DFT results

Calculations on SiO2 in P6_222 (+2.4% shear, axes [0001] and [11-20]) with CHGNet 0.3.0 (machine-learned potential) yield an energy relative to the unstrained structure of 0.544 meV per atom and a shearing stress of 0.547 GPa.

Calculations on ordered W0.75Mo0.25Se1.25Te0.75 in Pm (+5.4% shear, axes [010] and [001]) with MACE-MPA-0+D3(BJ) (machine-learned potential) yield an energy relative to the unstrained structure of 3.052 meV per atom and a shearing stress of 0.732 GPa.

With DFT-r2SCAN, we obtain for rocksalt MgO (ε_biax = +3% in the (111) plane) an energy relative to the unstrained structure of 20.36 meV per atom and a direction-averaged in-plane stress σ_ip (positive for tension) of 11.09 GPa.

Calculations on Y3Sc2In3N8 in Cm (ε_biax = +1% in the (010) plane) with DFT-PBEsol yield an energy relative to the unstrained structure of 2.803 meV per atom and a direction-averaged in-plane stress σ_ip (positive for tension) of 3.677 GPa.